With PBE+U, we obtain for Co2Re2O7 in R-3m a formation enthalpy of -1.5 eV/atom.